First-principles data

Q: What does rev-vdW-DF2 give for O at a subsurface interstitial site of the Si/Ti-terminated Ti₅Si₃(0001) surface (weakest-bound of 2 O_ads per cell (4.2 nm⁻²) taken to its lowest-energy site with depth between 2.15 and 4.3 Å, the rest remaining O_ads) (remark: this method missed its lab check on pure metals; run without spin, though it may be magnetic)?
A: The E_rel with respect to O_ads is -2.38 eV.

Task: estimate the RPBE on rescaled rev-vdW-DF2 geometries result for subsurface O interstitial in Ir(111) (weakest-bound of 9 O_ads per cell (15.5 nm⁻²) taken to its lowest-energy site with depth between 2.15 and 4.3 Å, the rest remaining O_ads) (remark: the same calculation in rev-vdW-DF2 missed its lab check on pure metals; reference state: metastable, as a structure with a displaced host atom lies lower).
Answer: E_rel with respect to O_ads 1.99 eV

Task: estimate the r²SCAN+rVV10 on rescaled rev-vdW-DF2 geometries result for subsurface interstitial O under the Ru(0001) surface (the most weakly bound atom of an adsorbed layer of 15.7 O atoms/nm² (9 per cell), with the others left on the surface, most stable site 2.15 to 4.3 Å deep) (remark: the same calculation in rev-vdW-DF2 missed its lab check on pure metals).
Answer: E_rel with respect to O_ads 2.85 eV

Q: What does BEEF-vdW on rescaled rev-vdW-DF2 geometries give for subsurface O interstitial in Pd(111) (most favorable subsurface site in the top 2.15 Å for the most weakly adsorbed atom at a coverage of 15.1 O atoms per nm² (9 per supercell), the rest left on the surface) (remark: the same calculation in rev-vdW-DF2 missed its lab check on pure metals; a host atom moved far off its site; metastable, as a structure with a displaced host atom lies over 1 eV lower; reference state: metastable, as a structure with a displaced host atom lies over 1 eV lower)?
A: The E_rel with respect to O_ads is -1.03 eV.

Q: What does r²SCAN+rVV10 on rescaled rev-vdW-DF2 geometries give for O at a subsurface interstitial site of the Al-terminated γ-phase TiAl(110) surface (indices of the four-atom cell, the most weakly bound atom of an adsorbed layer of 10.2 O atoms/nm² (7 per cell), with the others left on the surface, most stable site up to 2.15 Å deep) (remark: the same calculation in rev-vdW-DF2 missed its lab check on pure metals; the slab may have a lower magnetic state; metastable, as a structure with another adatom moved lies lower)?
A: The E_rel with respect to O_ads is 0.32 eV.

Task: estimate the BEEF-vdW on rescaled rev-vdW-DF2 geometries result for O at a subsurface interstitial site of the Co/Si-terminated CoSi₂(110) surface (most favorable subsurface site in the top 2.15 Å for the most weakly adsorbed atom at a coverage of 4.9 O atoms per nm² (4 per supercell), the rest left on the surface) (remark: the same calculation in rev-vdW-DF2 missed its lab check on pure metals; a whole plane shifted sideways, so it may depend on the slab's size).
Answer: E_rel with respect to O_ads 2.28 eV

Task: estimate the RPBE on rescaled rev-vdW-DF2 geometries result for subsurface interstitial O under the Si-terminated hexagonal MoSi₂(101̄1) surface (most favorable subsurface site in the top 2.15 Å for the most weakly adsorbed atom at a coverage of 9.8 O atoms per nm² (7 per supercell), the rest left on the surface) (remark: the same calculation in rev-vdW-DF2 missed its lab check on pure metals; the layer reconstructs the surface, and other reconstructions may be lower; a whole plane shifted sideways, so it may depend on the slab's size; metastable, as a structure with a displaced host atom lies lower).
Answer: E_rel with respect to O_ads 1.12 eV

Q: What does RPBE on rescaled rev-vdW-DF2 geometries give for subsurface O interstitial at the Al-terminated RuAl(100) surface (most favorable subsurface site in the top 2.15 Å for the most weakly adsorbed atom at a coverage of 9.8 O atoms per nm² (7 per supercell), the rest left on the surface) (remark: the same calculation in rev-vdW-DF2 missed its lab check on pure metals; the layer reconstructs the surface, and other reconstructions may be lower; metastable, as a structure with a displaced host atom lies lower)?
A: The E_rel with respect to O_ads is 1.04 eV.